DFT results

Task: estimate the r²SCAN+U, with independent particles result for inverse spinel NiFe2O4 (space group Imma) (gap: own, wavelength: 450, period: 100, width: 30, height: 150).
Answer: film RI at 450 nm 2.96 and extinction coefficient k of the film at 450 nm 0.31